{"formula": "AlN₅Zr₃", "sg": "Amm2", "xc": "DFT-r2SCAN", "ΔHf [eV atom⁻¹]": -1.69}
{"formula": "ordered Ta₀.₅Nb₀.₅O₂", "sg": "P2₁", "xc": "DFT-r2SCAN", "ΔHf [eV atom⁻¹]": -2.83}
{"formula": "Co₃MoNi₃", "sg": "Pmmn", "xc": "DFT-r2SCAN", "ΔHf [eV atom⁻¹]": 0.14}
{"formula": "CuLiMg₆O₈", "sg": "Fm3̄m", "xc": "r2SCAN+U", "ΔHf [eV atom⁻¹]": -2.60}
{"formula": "As₄K₂Mg₃Si", "sg": "C222", "xc": "r2SCAN+rVV10", "ΔHf [eV atom⁻¹]": -0.67}
{"formula": "Cu5Sc2AlF24", "sg": "P2/m", "xc": "r2SCAN+U", "ΔHf [eV atom⁻¹]": -2.50}
{"formula": "InO₃Ru", "sg": "P31c", "xc": "DFT-r2SCAN", "ΔHf [eV atom⁻¹]": -1.31}
{"formula": "Ni₃PdSb₃", "sg": "Pbcm", "xc": "r2SCAN+rVV10", "ΔHf [eV atom⁻¹]": -0.20}